First-principles data

We ran r2SCAN+rVV10 on PbAgCl3 [R3c, rhombohedral] and found that its formation enthalpy is -1.10 eV per atom. When K2O7Cl [Pmn2_1, orthorhombic] is calculated with DFT (PBEsol), the formation enthalpy is -0.72 eV per atom. When NiBa2Si3 [P-62m, hexagonal] (no spin) is calculated with DFT (PBE), the formation enthalpy is -0.36 eV per atom. We ran r2SCAN meta-GGA on CrRb4Se3 [Cc, monoclinic] and found that its formation enthalpy is -1.09 eV per atom. We ran r2SCAN meta-GGA on Eu2PBr [R-3m, rhombohedral] and found that its formation enthalpy is -1.82 eV per atom. When NO2I [P2_1/m, monoclinic] is calculated with r2SCAN+D4, the formation enthalpy is -0.06 eV per atom. We ran r2SCAN meta-GGA on Au6CuPd2Sc [Cmmm, orthorhombic] and found that its formation enthalpy is -0.32 eV per atom. When AlSbBr6 [Cm] is calculated with r2SCAN+rVV10, the formation enthalpy is -0.94 eV per atom. We ran r2SCAN meta-GGA on V3ReB4 [Pmm2] and found that its formation enthalpy is -0.78 eV per atom. We ran rev-vdW-DF2 on sodium azide [P6_3/mmc, hexagonal] and found that its formation enthalpy is 0.21 eV per atom. In the lab, NaN3 (R-3m) shows a formation enthalpy of 21.71 kJ/mol (298 K). We ran r2SCAN+U on CoZrF6 [P-1] and found that its formation enthalpy is -3.40 eV per atom. When Pd3MgH [Pm-3m, cubic] is calculated with r2SCAN meta-GGA, the formation enthalpy is -0.45 eV per atom. We ran r2SCAN meta-GGA on V3Cr2Al2C3 [R-3m] (no spin) and found that its formation enthalpy is -0.38 eV per atom. We ran r2SCAN meta-GGA on Na3B5O9 [C2, monoclinic] and found that its formation enthalpy is -2.46 eV per atom. We ran r2SCAN meta-GGA on IrLa2Na [Fm-3m, cubic] and found that its formation enthalpy is -0.22 eV per atom. When PdNi2F6 [P4_2/mnm, tetragonal] is calculated with r2SCAN meta-GGA, the formation enthalpy is -1.96 eV per atom. When MoZrF6 [I4/mmm, tetragonal] is calculated with r2SCAN meta-GGA, the formation enthalpy is -3.13 eV per atom. When GeSi7 [I-42m] is calculated with DFT (PBE), the formation enthalpy is 0.01 eV per atom. We ran r2SCAN meta-GGA on Zr2Cu5 [R-3m] and found that its formation enthalpy is -0.09 eV per atom. When Ba2Sb [I4/mmm, tetragonal] is calculated with r2SCAN+rVV10, the formation enthalpy is -1.10 eV per atom. We ran r2SCAN meta-GGA on ThBa2F8 [I4/mmm, tetragonal] and found that its formation enthalpy is -4.29 eV per atom. We ran r2SCAN+U on VNbSr2O6 [I4/m, tetragonal] and found that its formation enthalpy is -3.18 eV per atom. We ran r2SCAN meta-GGA on Ir4TaScSi2 [Amm2, orthorhombic] and found that its formation enthalpy is -0.85 eV per atom. When Au5Ag3S4 [P-1, triclinic] is calculated with r2SCAN+rVV10, the formation enthalpy is -0.07 eV per atom.